Calculated properties

| formula | symmetry | case | theory | remark | result |
|---|---|---|---|---|---|
| gas-phase dissociative electron attachment e⁻ + RuCpH(CO)2 → RuH(CO)2⁻ + Cp | - | - | B2GP-PLYP-D3(BJ)//ωB97X-D3(BJ) | not checked against measurements | minimum energy thermochemically required for the reaction at 0 K 2.80 eV |
| dissociation of SiHFI₂ into SiHI₂ and F in the gas phase | - | - | B2GP-PLYP-D3(BJ)//ωB97X-D3(BJ) | not checked against measurements | bond cleavage energy at 0 K 6.23 eV |
| InP(110) surface without adsorbates | - | reaction Zn(CH3)2(g) → ZnCH3* + CH3* (dissociative adsorption; ZnCH3 goes to the P atom and CH3 to the In atom) at two top atoms that surface each other across a trough (bare In and bare P), 1.47 nm² cell | ωB97M-V//r2SCAN+rVV10 | r2SCAN+rVV10 missed its lab check on barriers | Ea from the adsorbed state 0.30 eV; transition-state energy relative to the separated reactants -0.66 eV; reverse activation barrier Ea(rev) 0.20 eV; overall barrier height, largest energy difference between any state and a later, higher one 0.30 eV |
| clean Ru(0001) surface | - | RuO4 adsorbed on a full inhibitor layer of (dimethylamino)trimethylsilane (bound by SiMe3(NMe2) → SiC5H14N* + ½ H2; 1.9 per nm²), 1.57 nm² cell | transition-state theory on r2SCAN+rVV10 | not checked against measurements; the inhibitors move aside, over an unknown barrier; with estimated vibrations | kB T² d ln k_des/dT for molecular desorption at 250 °C 2.77 eV; log10 of the frequency factor for molecular desorption in s⁻¹ at 250 °C 17.7; log10(k_des/s⁻¹) for molecular desorption at 150 °C -15.3; log10(k_des/s⁻¹) for molecular desorption at 250 °C -9.0; log10(k_des/s⁻¹) for molecular desorption at 350 °C -4.7 |
| In₂PtSr | Cmcm | r2SCAN structure, axes a < c < b | HSE | - | ⟨vF⟩ 7.81 ×10⁵ m/s |
| the gas-phase dissociation BCl2(dmae) → BCl2 + dmae | - | dmae: 2-dimethylaminoethoxo | r2SCAN-D4//ωB97X-D3(BJ) | not checked against measurements | bond cleavage energy at 0 K 5.74 eV |
| amorphous In-Ga-Zn oxide (In:Ga:Zn = 2:1:3) | - | Zn atom (bonded to 5 O; 2.94 Å from the defect) at interstitial H (charge +1; as a hydroxyl; nearest metals Zn at 2.5 Å, In at 2.7 Å, In at 2.7 Å, In at 2.7 Å and Zn at 2.9 Å) | r²SCAN | not checked against measurements; a learned potential made the glass; includes a lasting rearrangement of the glass; without the cell's charged background, about 0.2 eV higher per unit of positive charge; with the core hole its sign may differ | Zn 1s binding energy shift in the initial-state approximation, relative to the Zn mean in the pristine film -0.21 eV; Zn 1s binding energy shift in the initial-state approximation, relative to the same atom without the defect 0.11 eV |
| SnCl₄ adsorbate on a hydroxylated monoclinic HfO₂(1̄11) surface with terminal and bridging OH coverages of 2.3 and 2.3 per nm², respectively | - | coverage 0.76 per nm², intact | ωB97M-V//r2SCAN+rVV10 | not checked against measurements; a bond of the surface opens | adsorbate binding energy Eb (more negative = stronger binding) -2.18 eV |